Q: What does PBEsol ΔSCF on r²SCAN+rVV10 geometries give for a C atom (in C2H6In; bonded to 3 H and In; one of 2 alike) of reacted InMe3 (split into C2H6In (on Al and Ni) and CH3 (on Al and Ni)) on clean (110)-oriented NiAl surface (adsorbed at a surface density of 1.08 × 10¹⁴ per cm²) (remark: not checked against measurements; other products may be lower)?
A: The core-level C 1s binding-energy shift (relative to C bonded to 3 H and In in gaseous InMe3, after adding the adsorbate-free surface's work function) is -1.38 eV.

Q: What does ωB97M-V/SMD//B3LYP-D4 give for the aqueous cleavage of the Si-Si bond of Si(OH)3-SiH3 (a cluster model of silicon) by HF (4 further explicit waters, etchant at 1 mol/L, associative path) (remark: this method missed its lab check)?
A: The Gibbs energy of the reactant complex relative to the separated reactants (25 °C) is 20.0 kJ/mol, the Gibbs energy of the first transition state relative to the separated reactants (Si-F forms, 25 °C) is 58.2 kJ/mol, the Gibbs energy of the first intermediate relative to the separated reactants (adduct, 25 °C) is 37.2 kJ/mol, the Gibbs energy of the second transition state relative to the separated reactants (Si-Si breaks, 25 °C) is 66.0 kJ/mol, the Gibbs energy of the second intermediate relative to the separated reactants (with the bond broken and a new group on the center, 25 °C) is 54.3 kJ/mol and the Gibbs energy of the third transition state relative to the separated reactants (H transfer, 25 °C) is 58.8 kJ/mol.